amorphous SiO2 film surface with an areal OH density of 4.1/nm², reaction [C4H9O3P]H* + RuCp2 → [C4H9O3P]Ru(C5H5)* + CpH (RuCp2 = bis(cyclopentadienyl)ruthenium) at a full inhibitor layer of butylphosphonic acid (bound by BuPO3H2 + OH* → PC4H10O3* + H2O; 3.4 per nm²), lateral cell area 1.45 nm², under 10 Pa of gas by transition-state theory on rev-vdW-DF2//r2SCAN+rVV10 (remark: not checked against measurements; one patch of a glass that a learned potential made; the slab has a lower form; with estimated vibrations) -> log10 of the net rate per site in s⁻¹ at 150 °C, ignoring competing reactions -24.9, log10 of the net rate per site in s⁻¹ at 250 °C, ignoring competing reactions -20.3, log10 of the net rate per site in s⁻¹ at 350 °C, ignoring competing reactions -17.1
NH2/NH-terminated amorphous Si3N4 (4.3 NH2/nm², 4.3 NH/nm²), reaction N-H* + MoCl5 → N-MoCl4* + HCl at a full inhibitor layer of HCOOH (bound by HCOOH + NH2* → CHO2* + NH3; 4.3 per nm²), lateral cell area 1.16 nm², under 10 Pa of gas by transition-state theory on r2SCAN+rVV10 (remark: not checked against measurements; its edge-sharing tetrahedra may be unusually reactive; one patch of a glass that a learned potential made; the slab has a lower form; with estimated vibrations) -> log10 of the net rate per site in s⁻¹ at 250 °C, ignoring competing reactions -1.9, log10 of the net rate per site in s⁻¹ at 400 °C, ignoring competing reactions -1.6, log10 of the net rate per site in s⁻¹ at 550 °C, ignoring competing reactions -1.4
clean (110) facet of W, reaction Hf(OtBu)4 → C16H35HfO4* + H* (by C-H scission; Hf(OtBu)4 = tetrakis(tert-butoxo)hafnium) at a full inhibitor layer of (dimethylamino)trimethylsilane (bound by SiMe3(NMe2) → SiC5H14N* + ½ H2; 2.0 per nm²), less one molecule per cell,, lateral cell area 1.48 nm², under 10 Pa of gas by transition-state theory on rev-vdW-DF2//r2SCAN+rVV10 (remark: not checked against measurements; assumes that the H is carried off; with estimated vibrations) -> log10 of the net rate per site in s⁻¹ at 150 °C, ignoring competing reactions 0.1, log10 of the net rate per site in s⁻¹ at 250 °C, ignoring competing reactions -1.4, log10 of the net rate per site in s⁻¹ at 350 °C, ignoring competing reactions -2.3
Ru(0001), with a quarter layer of O in hcp hollows (2×2), reaction Hf(NEtMe)4 → Hf(NEtMe)3* + NEtMe* (Hf(NEtMe)4 = tetrakis(ethylmethylamido)hafnium), 1.01 nm² cell, gas at 10 Pa by transition-state theory on optB88-vdW//r2SCAN+rVV10 (remark: r2SCAN+rVV10 missed its lab check on sticking probabilities; crowded by its periodic images; the product can fall back, so it assumes a further step that takes 1 s) -> log10 of the net rate per site in s⁻¹ at 150 °C, ignoring competing reactions 1.2, log10 of the net rate per site in s⁻¹ at 250 °C, ignoring competing reactions 1.1, log10 of the net rate per site in s⁻¹ at 350 °C, ignoring competing reactions 1.0, log10 of the net rate per site in s⁻¹ at 450 °C, ignoring competing reactions 0.2